HSE06 on r²SCAN geometries predicts that an O atom (bonded to 2 Ga and 1 Zn at 1.83 to 1.95 Å) (the highest in coupling of 4 such) in amorphous Ga-Zn oxide (Ga:Zn = 2:1) (defect-free, quenched sample 6) (remark: such values missed their lab check; a learned potential made the glass) has a quadrupole coupling C_Q of ¹⁷O of 5.77 MHz. r²SCAN predicts that an O atom (bonded to 1 In and 2 Ga at 1.86 to 2.10 Å) in amorphous multicomponent oxide with In, Ga and Zn cations in a mole ratio of 2:3:1 (defect-free, quenched sample 4) (remark: such values missed their lab check; a learned potential made the glass) has a quadrupole coupling C_Q of ¹⁷O of 5.33 MHz and a field-gradient asymmetry η of 0.50.